First-principles data

- In2O3 (01−12) (corundum type) with an Ir (111) overlayer: r2SCAN+rVV10 spacing 2.12 Å